SrLaTi₂O₆ [P4/mmm] / PBEsol / electronic DOS in a window of about ±0.4 eV centered on the Fermi energy 0.261 states/eV per atom
In₃GaAs₂Sb₂ [C2/m] / PET-MAD-S 1.6 (machine-learned potential) / formation energy -0.05 eV per atom
(110)-oriented La₂NiSn₄ surface [Amm2], 6.4-Å-thick slab / r2SCAN+rVV10 / work function 3.79 eV
(100)-oriented Y₄BiTe₃ surface [I4/mmm], 9.2-Å-thick slab / r²SCAN / work function 2.90 eV
CaRuB [P4/nmm], neutral B vacancy, 24-atom cell, from the pure elements / rSCAN (remark: doubtful: it includes the strain energy of another functional's geometry) / formation energy 2.79 eV
InGa3Al3As7 [R3m], neutral Al-on-As antisite (site 3 of 7), 42-atom cell / r2SCAN+D3(BJ) (remark: doubtful: the moment doesn't fit the electron count, so bands are partly filled on this k-mesh) / M_tot per cell 1 μB / maximum atom-resolved spin moment 0.135 μB
BaAg₂SnTeS₂Se [P1] / SCAN0 (remark: doubtful: it includes the strain energy of another functional's geometry) / alloy formation enthalpy from the P1 parent compounds BaAg₂SnS₃Se and BaAg₂SnTe₃Se 23.58 meV per atom
RuPt₂Ni₂Al₅ [P4mm] / SCAN / electronic DOS in a window of about ±0.4 eV centered on the Fermi energy 0.374 states/eV per atom
Cu₂ZnIn₂SeS₄ [Cm] / HSE06 (remark: doubtful: it includes the strain energy of another functional's geometry) / alloy formation enthalpy from the Cm parent compounds Cu₂ZnIn₂Se₅ and Cu₂ZnIn₂S₅ 6.179 meV per atom
La3Pt2Si4 [C2/m], neutral Pt-on-Si antisite (next to 2 Pt and 1 Si), 27-atom cell, from the pure elements / PET-MAD-S 1.6 (machine-learned potential) / formation energy 0.06 eV
Ta₅Co [C2/m] / EAM (force field) / G_Hill 54.44 GPa / VRH Young's modulus 147.2 GPa / Hill-averaged Poisson ratio 0.352 / polycrystalline longitudinal sound velocity 3.876 km s⁻¹ / speed of sound (shear waves, polycrystal) 1.853 km s⁻¹ / θD from elastic constants 242.2 K
SrPd₂In [R3̄m] / mBEEF (remark: doubtful: it includes the strain energy of another functional's geometry) / formation energy -0.74 eV per atom